HSE run on silicon (Si) [P2_1/m, no. 11], neutral He at an interstitial site (He_i), periodic cell with 36 atoms finished: largest atomic shift in the host crystal = 0.018 angstrom
HSEsol run on iridium monoboride (IrB) [Pnma, no. 62] finished: density of electronic states g(E) within roughly 0.4 eV on either side of the Fermi level = 0.077 states/eV per atom